Computed values

When alpha-KrF2 (I4/mmm) (at 1 GPa) is calculated with rev-vdW-DF2, the electron effective mass m* is 0.99 m0.
We ran r²SCAN+rVV10 on HgZn6S7 (No. 160) and found that its electron effective mass m* is 0.19 m0.
We ran MVS on MgAlInSiO6 (No. 146) and found that its electron effective mass m* is 0.38 m0.
We ran HSE06+D3(BJ) on C18H10F3NO6S4 (No. 2) (at 3 GPa) and found that its electron effective mass m* is 6.15 m0.
When CO2-III (No. 64) (at 4 GPa) is calculated with HISS, the electron effective mass m* is 1.16 m0.
We ran HSE06+D3 on C5H5NO3S (P21/c) (at 1.5 GPa) and found that its electron effective mass m* is 1.86 m0.
When C3H5N3O8 (No. 36) (-1.5% biaxial strain in the (001) plane, other dimensions held) is calculated with r²SCAN+D3(BJ) (remark: doubtful), the electron effective mass m* is 6.40 m0.
We ran PBEsol on GaAl2P2As (No. 156) and found that its electron effective mass m* is 0.38 m0.
We ran PBEsol on CoSb2-type IrN2 and found that its electron effective mass m* is 1.41 m0.
We ran rVV10 on C5H6N2O5 (P-1) (+1.2% biaxial strain in the (001) plane) (remark: doubtful) and found that its electron effective mass m* is 7.23 m0.
We ran r2SCAN on CaCd2S3 (C2/m) and found that its electron effective mass m* is 0.43 m0.
We ran PBEsol on ZrO2 (No. 62) and found that its electron effective mass m* is 0.74 m0.
We ran PBEsol on Zn4AlGaO7 (P63/mmc) (-3% biaxial strain in the (0001) plane) and found that its electron effective mass m* is 0.22 m0.
When P4N6O (No. 58) is calculated with HSE06, the electron effective mass m* is 0.62 m0.
We ran LDA on Ba2PbZr3O9 (No. 5) (+3.6% biaxial strain in the (100) plane, other dimensions held) and found that its electron effective mass m* is 0.74 m0.
We ran PBEsol on Ba2AuS2Br (No. 166) and found that its electron effective mass m* is 0.67 m0.
We ran r2SCAN on Cs2La2TeSe3 (No. 156) and found that its electron effective mass m* is 0.61 m0.
We ran PBEsol on AlGeTaO6 (No. 102) (+3% uniaxial strain along [001], other dimensions held) and found that its electron effective mass m* is 0.69 m0.
We ran r²SCAN+D3(BJ) on Hf3ZrS8 (No. 166) and found that its electron effective mass m* is 0.47 m0.
When WMo2Se6 (No. 187) is calculated with r2SCAN, the electron effective mass m* is 0.57 m0.
We ran rev-vdW-DF2 on GeSb4S7 (No. 164) (+1.5% biaxial strain in the (0001) plane, other dimensions held) and found that its electron effective mass m* is 0.22 m0.
We ran HSE06 on PtN2 (No. 205) (+0.8% biaxial strain in the (001) plane) and found that its electron effective mass m* is 0.61 m0.
We ran LDA on K2BaSiSe4 (I-42m) and found that its electron effective mass m* is 0.27 m0.
We ran SCAN on Ga3Al2P4Sb (No. 44) and found that its electron effective mass m* is 0.20 m0.
When Sc3Y2Ga2N7 (R3m) (+2.4% biaxial strain in the (0001) plane, other dimensions held) is calculated with EV93, the electron effective mass m* is 0.42 m0.
We ran r2SCAN on K8NaLi3Sb4 (No. 44) and found that its electron effective mass m* is 0.19 m0.
When Ba2Sr4N3H3 (No. 12) is calculated with vdW-DF2, the electron effective mass m* is 0.57 m0.
When beta-Ga2Se3 (+1.8% shear strain between [100] and [010]) is calculated with r2SCAN, the electron effective mass m* is 0.18 m0.
We ran GLLB-SC on ZnHfN2 (No. 141) and found that its electron effective mass m* is 0.24 m0.
When Cs4ZnCdSb2H2 (Pm) (+1% uniaxial strain along [001], other dimensions held) is calculated with PBEsol, the electron effective mass m* is 0.39 m0.
We ran r²SCAN+D3(BJ) on GeP2O6F2 (No. 147) (on the lattice of SnP2O6F2) and found that its electron effective mass m* is 0.84 m0.
We ran r2SCAN on Cd3HgSe4 (No. 25) and found that its electron effective mass m* is 0.06 m0.